Simulation summary

formula, symmetry, case, theory, remark, result
SnSiO4, Cmmm, -, DFT-PBEsol, -, onset of strong absorption (10 per μm) 4.346 eV; reflectance at 589 nm 12.36 %; refractive index at 589 nm 2.084; extinction coefficient at 589 nm 0.000; refractive index at 193 nm 2.361; extinction coefficient at 193 nm 0.562
LaAuAlGa2, Imm2, -, DFT-HSE06, -, density of states within about 0.4 eV of the Fermi level 0.212 states/eV per atom
Mn4Al2InGa, P4/mmm, 1 + 1 superlattice, DFT-r2SCAN, -, density of states within about 0.4 eV of the Fermi level 0.615 states/eV per atom; spin polarisation near the Fermi level -33.31 %; largest spin moment on one atom 3.459 μB
tetragonal GaAlCo4Fe2, P4/mmm, 1/1 superlattice, PBEsol+DMFT, -, computed band gap 0.0 eV
MgIrRuCoC, Pmm2, 2 + 2 superlattice, HSE03, -, computed band gap 0.0 eV
Co2Ag, I4/mmm, -, AM05, doubtful: it includes the strain energy of another functional's geometry, energy of formation 0.3 eV/atom
orthorhombic PtNiCo2La2, Pmma, 1/1 superlattice, PBEsol+DMFT, -, largest lasting moment of a d shell in the paramagnet 0.533 μB; largest instantaneous moment of a d shell 1.518 μB; mass enhancement of the quasiparticles 1.837
VRu2Si, Fm-3m, -, DFT-PBEsol, not the ground state, volume 13 Å³/atom
hexagonal ZrHfCSe, P-6m2, -, PET-OMAD-S (machine-learned potential), -, elastic constant C44 131.4 GPa; highest zone-centre vibration of the computed cell 567.8 cm⁻¹; Poisson's ratio (Hill average) 0.222; longitudinal speed of sound in a polycrystal 5.584 km/s; transverse speed of sound in a polycrystal 3.337 km/s; elastic Debye temperature 439.0 K
LaZrCo2Si2, P-3m1, -, DFT-r2SCAN, -, density of states within about 0.4 eV of the Fermi level 0.751 states/eV per atom
orthorhombic AlNi2B2, Cmmm, -, RPA@r2SCAN, -, energy of formation -0.2 eV/atom
cubic MgAgY2, Fm-3m, -, DFT-r2SCAN, -, density of states within about 0.4 eV of the Fermi level 0.921 states/eV per atom